Relaxed structures from a DFT study of these cases:
- bulk polar (Pca21) ZrO2; stress-free
- bulk rock-salt TiN; stress-free
- a shorted capacitor of polar (Pca21) ZrO2 (001) between Ti-ended TiN(111) electrodes; 8 cation planes thick, rock-salt TiN strained to fit the film, abrupt single-domain model

They can include metastable forms, forms that only their symmetry keeps from distorting, and reference structures, such as a clean host or a free molecule. Many lattices were held, and may come from another functional. Learned potentials proposed many of the starting structures, and made any amorphous part.

A periodic stack of film and electrode (30 N, 99 O, 40 Ti and 48 Zr atoms), relaxed in r2SCAN+rVV10 with its third lattice vector free:
217
Lattice="5.2694 0 0 0 15.1772 0 -1.4678 -6.4368 30.0863" pbc="T T T"
Zr 5.25 5.03 0.017
O 0.895 1.528 0.728
O 3.522 5.978 0.727
O 3.545 11.05 0.756
O 0.927 11.568 0.838
O 3.514 0.902 0.914
O 0.885 6.601 0.874
O 4.156 3.541 1.059
O 1.517 3.962 1.073
O 4.085 8.596 1.07
O 4.073 13.649 1.097
O 1.406 14.095 1.107
O 1.48 8.991 1.18
Zr 0.167 2.522 2.442
Zr 2.801 4.992 2.441
Zr 2.808 10.035 2.444
Zr 2.796 -0.155 2.496
Zr 0.167 7.687 2.489
Zr 0.168 12.689 2.457
O 1.919 1.526 3.245
O 4.562 5.991 3.226
O 4.558 0.916 3.303
O 1.922 6.608 3.29
O 4.573 11.04 3.269
O 1.939 11.672 3.278
O 3.827 3.603 3.663
O 1.192 3.918 3.668
O 3.84 8.667 3.71
O 3.857 13.69 3.73
O 1.204 14.035 3.728
O 1.216 9.011 3.752
Zr -0.132 -0.111 5.034
Zr 2.507 2.578 4.982
Zr -0.126 4.963 4.977
Zr 2.496 7.651 5.028
Zr -0.138 10.02 5.029
Zr 2.499 12.688 5.032
O 3.377 0.903 5.779
O 0.752 1.567 5.762
O 3.383 5.971 5.755
O 0.742 6.634 5.777
O 3.382 11.027 5.809
O 0.744 11.682 5.797
O 4.098 3.589 6.232
O 1.465 3.953 6.234
O 1.454 -1.116 6.291
O 4.085 8.645 6.289
O 1.451 9.015 6.31
O 4.089 13.696 6.294
Zr 0.181 2.592 7.526
Zr 2.817 4.961 7.533
Zr 2.825 -0.115 7.558
Zr 0.191 7.651 7.567
Zr 2.828 10.001 7.586
Zr 0.183 12.69 7.574
O 4.584 0.901 8.305
O 1.942 1.566 8.284
O 4.59 5.961 8.28
O 1.942 6.639 8.316
O 4.585 11.017 8.35
O 1.948 11.684 8.334
O 3.874 -1.48 8.843
O 1.242 -1.122 8.841
O 3.869 3.586 8.781
O 1.233 3.951 8.776
O 3.879 8.637 8.854
O 1.242 9.012 8.871
Zr 2.517 2.576 10.048
Zr -0.125 -0.117 10.094
Zr -0.116 4.978 10.076
Zr 2.48 7.651 10.134
Zr -0.139 9.98 10.147
Zr 2.51 12.696 10.112
O 3.39 0.893 10.848
O 0.758 1.548 10.827
O 3.359 5.945 10.78
O 0.763 6.612 10.926
O 3.395 11.036 10.891
O 0.767 11.661 10.913
O 4.093 3.579 11.322
O 1.457 3.928 11.277
O 4.109 -1.476 11.398
O 1.467 -1.129 11.397
O 4.06 8.635 11.41
O 1.429 9.003 11.444
Zr 2.849 -0.118 12.63
Zr 0.214 2.598 12.592
Zr 2.813 4.929 12.572
Zr 0.204 -2.49 12.671
Zr 2.826 10.024 12.679
Zr 0.175 7.687 12.774
O 1.978 1.572 13.344
O 4.497 5.967 13.256
O 4.565 0.954 13.476
O 4.587 11.027 13.475
O 1.942 11.715 13.524
O 1.832 6.498 13.604
O 1.299 3.944 13.762
O 3.962 3.634 13.861
O 3.821 8.643 13.926
O 3.923 -1.491 13.961
O 1.296 -1.063 13.951
O 1.324 9.135 13.988
Zr -0.037 5.157 15.035
Zr 2.61 2.624 15.091
Zr 2.429 -2.387 15.248
Zr -0.159 -0.115 15.202
Zr -0.206 9.847 15.21
Zr 2.211 7.618 15.296
O 1.226 1.246 15.965
O 1.305 3.818 16.125
O 3.661 6.249 16.121
O 3.933 1.326 16.225
O 3.749 11.348 16.172
O 1.125 11.39 16.334
O 4.051 3.833 16.393
O 3.66 8.836 16.43
O 1.151 -1.237 16.514
O 3.792 -1.228 16.49
O 1.132 6.187 16.585
O 1.089 8.859 16.709
Zr -0.21 -2.575 17.448
Zr -0.355 7.416 17.396
Zr 0.147 2.565 17.484
Zr 2.588 4.732 17.547
Zr 2.549 0.468 17.563
Zr 2.542 10.174 17.621
O 0.868 0.976 18.825
O 0.874 4.19 18.828
O 3.586 -3.48 18.854
O 3.672 5.955 18.871
O 3.559 -0.577 19.044
O 3.583 8.768 18.958
O 0.992 10.29 19.01
O 0.872 -2.002 19.075
O 0.871 7.261 19.088
Ti 1.972 2.641 19.965
Ti -0.837 1.07 20.129
Ti -0.804 4.196 20.145
Ti 1.757 -0.434 20.248
Ti 1.783 5.722 20.227
Ti 1.83 -3.436 20.285
Ti -0.886 -1.923 20.292
Ti -0.866 7.232 20.301
Ti 1.823 8.695 20.269
Ti -0.784 10.221 20.255
N 0.099 2.65 21.197
N 0.019 -0.404 21.347
N 2.689 1.127 21.268
N 2.702 4.174 21.265
N 0.052 5.692 21.332
N 0.069 -3.434 21.372
N 2.659 -1.913 21.39
N 2.67 7.196 21.391
N 0.064 8.716 21.39
N 2.715 10.217 21.361
Ti 0.928 1.159 22.446
Ti 3.515 2.656 22.449
Ti 3.57 -3.448 22.541
Ti 0.941 -1.921 22.543
Ti 3.558 -0.379 22.495
Ti 0.949 4.144 22.457
Ti 3.578 5.675 22.517
Ti 0.949 10.225 22.54
Ti 0.958 7.193 22.554
Ti 3.569 8.721 22.564
N -0.825 -1.902 23.745
N 1.796 -0.36 23.724
N -0.835 1.158 23.701
N 1.805 2.655 23.704
N -0.816 4.158 23.72
N -0.814 -4.963 23.776
N 1.814 -3.434 23.766
N 1.819 5.664 23.752
N -0.813 7.188 23.784
N 1.814 8.699 23.798
Ti 2.674 1.144 24.944
Ti 0.065 2.652 24.929
Ti 2.701 -4.953 24.993
Ti 0.044 -3.436 24.983
Ti 2.684 -1.897 24.963
Ti 0.032 -0.354 24.95
Ti 2.689 4.165 24.978
Ti 0.056 5.679 25.012
Ti 2.71 7.2 25.036
Ti 0.062 8.702 25.048
N 3.584 -3.423 26.127
N 0.945 -1.896 26.11
N 3.536 -0.378 26.131
N 0.897 1.147 26.149
N 0.93 -4.94 26.209
N 3.55 2.646 26.155
N 0.964 4.175 26.173
N 3.605 5.656 26.236
N 0.94 7.199 26.231
N 3.567 8.712 26.216
Ti 1.861 -3.404 27.221
Ti -0.794 -1.907 27.191
Ti 1.772 -0.368 27.233
Ti -0.891 -4.905 27.315
Ti -0.899 1.122 27.273
Ti 1.745 2.636 27.286
Ti -0.764 4.094 27.26
Ti 1.855 5.701 27.264
Ti -0.796 7.195 27.357
Ti 1.843 8.739 27.359
O 0.06 -3.336 28.439
O 2.72 -1.888 28.415
O 0.002 -0.387 28.524
O 2.56 1.101 28.512
O 2.642 -4.829 28.587
O -0.047 2.52 28.6
Zr 1.02 1.15 30.004
Zr 3.722 3.649 30.043
Zr 3.677 8.665 30.026
Zr 1.135 -4.003 30.075
Zr 1.04 6.208 30.063

A periodic stack of film and electrode (30 N, 99 O, 40 Ti and 48 Zr atoms), relaxed in r2SCAN+rVV10 with its third lattice vector free:
217
Lattice="5.2694 0 0 0 15.1772 0 -1.2631 4.6775 30.0744" pbc="T T T"
Zr 5.226 10.121 0.005
Zr 2.54 12.753 0.006
O 0.816 1.585 0.728
O 3.429 6.07 0.74
O 0.796 6.733 0.719
O 3.489 11.213 0.821
O 3.42 0.987 0.865
O 0.848 11.677 0.854
O 4.073 3.602 1.106
O 1.443 4.051 1.061
O 4.111 8.756 1.076
O 1.445 14.122 1.116
O 1.489 9.082 1.2
O 4.109 13.809 1.201
Zr 2.792 5.036 2.448
Zr 0.146 2.61 2.456
Zr 0.166 7.728 2.466
Zr 2.797 10.105 2.491
Zr 0.152 12.767 2.506
Zr 2.784 15.109 2.522
O 1.903 1.624 3.239
O 4.55 6.041 3.212
O 1.901 6.684 3.235
O 4.539 0.983 3.288
O 4.566 11.095 3.279
O 1.928 11.757 3.287
O 3.826 3.66 3.698
O 1.189 4.001 3.681
O 3.836 8.708 3.704
O 1.203 9.073 3.747
O 1.195 14.133 3.742
O 3.838 13.761 3.769
Zr 2.479 2.646 5.004
Zr -0.155 5.015 4.993
Zr 2.474 7.705 5.018
Zr -0.154 10.072 5.041
Zr 2.474 12.759 5.061
Zr -0.165 15.134 5.054
O 3.353 6.017 5.745
O 3.342 0.963 5.777
O 0.721 1.642 5.769
O 0.715 6.697 5.755
O 3.347 11.073 5.783
O 0.71 11.756 5.791
O 4.069 3.644 6.266
O 1.433 4.019 6.261
O 4.057 8.694 6.282
O 1.427 9.07 6.293
O 4.055 13.762 6.312
O 1.418 14.138 6.305
Zr 0.168 2.652 7.559
Zr 2.805 5.01 7.551
Zr 0.166 7.702 7.564
Zr 2.795 10.066 7.579
Zr 0.16 12.766 7.59
Zr 2.797 15.133 7.584
O 1.93 1.649 8.306
O 4.567 6.012 8.293
O 1.935 6.7 8.292
O 4.563 11.07 8.308
O 1.931 11.764 8.309
O 4.569 16.137 8.303
O 3.858 3.642 8.826
O 1.225 4.021 8.825
O 3.854 8.696 8.838
O 1.216 9.072 8.835
O 3.852 13.764 8.848
O 1.218 14.137 8.851
Zr 2.484 2.656 10.11
Zr -0.151 5.004 10.106
Zr 2.476 7.702 10.11
Zr -0.161 10.064 10.116
Zr 2.473 12.77 10.123
Zr -0.159 15.133 10.121
O 3.355 6.015 10.842
O 0.713 6.696 10.841
O 3.339 11.073 10.845
O 0.704 11.76 10.849
O 3.347 16.141 10.848
O 0.722 16.822 10.849
O 4.067 3.645 11.384
O 1.431 4.017 11.383
O 4.051 8.697 11.388
O 1.415 9.073 11.368
O 4.047 13.763 11.378
O 1.416 14.137 11.397
Zr 2.794 10.054 12.645
Zr 0.189 2.641 12.657
Zr 2.824 5.018 12.655
Zr 0.18 7.703 12.66
Zr 0.159 12.784 12.653
Zr 2.815 15.135 12.668
O 4.562 6.024 13.439
O 1.949 6.724 13.378
O 4.522 11.092 13.409
O 1.886 11.741 13.419
O 4.585 16.111 13.381
O 1.928 16.816 13.444
O 3.907 3.603 13.937
O 1.273 4.058 13.938
O 3.897 8.68 13.941
O 1.254 9.11 13.914
O 3.888 13.724 13.922
O 1.264 14.16 13.948
Zr 2.415 2.738 15.24
Zr -0.22 4.926 15.236
Zr 2.431 7.764 15.21
Zr -0.263 10.084 15.204
Zr 2.364 12.757 15.213
Zr -0.205 15.071 15.216
O 1.12 6.343 16.014
O 3.755 16.495 16.017
O 3.798 6.385 16.169
O 1.053 11.383 16.189
O 3.687 11.451 16.17
O 1.162 16.457 16.175
O 1.046 8.877 16.356
O 3.677 13.96 16.367
O 1.098 3.815 16.5
O 3.734 3.851 16.502
O 3.759 8.942 16.496
O 1.12 13.9 16.507
Zr 2.483 5.391 17.526
Zr -0.113 7.541 17.532
Zr 2.521 15.3 17.536
Zr -0.153 17.462 17.522
Zr 2.315 10.131 17.567
Zr -0.329 12.692 17.566
O 0.869 5.977 18.822
O 3.504 16.87 18.818
O 3.804 10.859 18.865
O 1.169 11.995 18.874
O 0.915 3.167 19.055
O 3.546 4.502 19.057
Ti 1.87 7.655 19.969
Ti -0.771 15.194 19.981
Ti -0.786 6.102 20.114
Ti -0.722 9.189 20.134
Ti 1.921 13.654 20.135
Ti 1.855 16.747 20.115
Ti 1.779 4.548 20.234
Ti 1.982 10.709 20.238
Ti -0.642 12.143 20.235
Ti 4.414 18.296 20.229
N 2.731 6.133 21.231
N 0.147 7.645 21.23
N 2.804 9.141 21.241
N 0.173 13.71 21.243
N 2.792 15.208 21.23
N 0.103 16.715 21.227
N 0.062 4.607 21.333
N 0.195 10.634 21.295
N 2.835 12.211 21.296
N 2.699 18.239 21.332
Ti 0.981 6.149 22.442
Ti 3.629 7.641 22.414
Ti 1.054 9.131 22.423
Ti 3.694 13.719 22.429
Ti 1.009 15.207 22.403
Ti 3.63 16.701 22.439
Ti 3.626 4.605 22.488
Ti 3.704 10.663 22.502
Ti 1.068 12.182 22.502
Ti 0.999 18.242 22.495
N 1.857 4.609 23.692
N -0.767 6.126 23.677
N 1.888 7.635 23.668
N -0.725 9.151 23.681
N 1.909 10.662 23.706
N -0.716 12.189 23.702
N 1.918 13.704 23.681
N -0.725 15.215 23.664
N 1.886 16.727 23.673
N -0.773 18.245 23.684
Ti 0.108 4.59 24.931
Ti 2.759 6.112 24.908
Ti 0.122 7.642 24.904
Ti 2.763 9.158 24.921
Ti 2.801 12.173 24.95
Ti 0.162 13.691 24.927
Ti 2.771 15.222 24.905
Ti 0.138 16.742 24.908
Ti 2.757 18.268 24.928
Ti 0.145 10.682 24.962
N 3.605 4.594 26.133
N 0.994 6.123 26.103
N 3.651 7.634 26.054
N 1.007 9.166 26.132
N 3.657 10.663 26.143
N 1.006 12.196 26.149
N 3.673 13.701 26.108
N 1.06 15.227 26.066
N 3.681 16.733 26.083
N 0.993 18.259 26.108
Ti 1.821 4.609 27.227
Ti -0.79 6.146 27.192
Ti 1.945 7.655 27.166
Ti -0.779 9.107 27.207
Ti 1.909 10.691 27.25
Ti 1.918 13.726 27.206
Ti -0.661 15.225 27.158
Ti 1.929 16.74 27.161
Ti -0.753 18.251 27.208
Ti -0.791 12.191 27.301
O 0.163 7.599 28.391
O 2.876 15.226 28.379
O 0.233 16.756 28.413
O 0.015 4.576 28.492
O 2.749 6.121 28.518
O 2.709 9.048 28.487
O 2.747 12.225 28.509
O 0.068 13.774 28.6
O 2.68 18.32 28.606
Zr 3.778 4.714 29.965
Zr 1.207 12.349 29.955
Zr 1.296 7.251 30.054
Zr 3.894 9.78 30.06
